Computed values

Q: What does r²SCAN+U give for monoclinic lutetium cobalt tungsten oxide (Lu7CoW8O32) (space group C2, #5)?
A: The ΔEf is -2.8 eV per atom.

Task: estimate the r²SCAN result for Ti3O (space group P312).
Answer: ΔEf -1.5 eV per atom

Task: estimate the r²SCAN result for tetragonal palladium antimonide (Pd15Sb) (space group P4/mmm, #123).
Answer: ΔEf -0.1 eV per atom

Q: What does r²SCAN give for orthorhombic ZrGa2 intermetallic (space group Cmmm, #65)?
A: The ΔEf is -0.6 eV per atom.

Q: What does r²SCAN give for Pb3(SeO3)2I2 (space group C2/c)?
A: The ΔEf is -1.0 eV per atom.

Q: What does r²SCAN give for monoclinic BaPt2Sn2 intermetallic (space group C2/m, #12)?
A: The ΔEf is -0.9 eV per atom.

Q: What does r²SCANh give for monoclinic Rb4BiIn(IO3)10 (space group C2, #5) (spin-restricted)?
A: The ΔEf is -0.7 eV per atom.

Task: estimate the r²SCAN result for rhombohedral titanium vanadium oxide (Ti6VO12) (space group R-3, #148).
Answer: ΔEf -3.2 eV per atom

Q: What does r²SCAN give for delafossite AgAlO2 (space group R-3m, #166)?
A: The ΔEf is -2.2 eV per atom.

Task: estimate the r²SCAN+rVV10 result for monoclinic hafnium molybdenum oxide (Hf2MoO6) (space group P21/c, #14).
Answer: ΔEf -3.2 eV per atom

Q: What does r²SCAN+rVV10 give for triclinic Mg12CTe8Se4 (space group P1, #1) (spin-restricted)?
A: The ΔEf is -0.9 eV per atom.

Q: What does r²SCAN give for tetragonal Fe4In intermetallic (space group I4/m, #87)?
A: The ΔEf is 0.2 eV per atom.

Q: What does r²SCANh give for monoclinic Sn8O8(TeO4)(SO4)7 (space group C2, #5)?
A: The ΔEf is -1.5 eV per atom.

Q: What does r²SCAN+rVV10 give for hexagonal scandium bismuth telluride (Sc2BiTe) (space group P63/mmc, #194)?
A: The ΔEf is -1.1 eV per atom.

Task: estimate the r²SCAN result for monoclinic ScNi3Ga2 intermetallic (space group C2/m, #12).
Answer: ΔEf -0.5 eV per atom

Q: What does HSE06 give for double perovskite LiSr2ReO6 (space group I4/m, #87)?
A: The ΔEf is -2.4 eV per atom.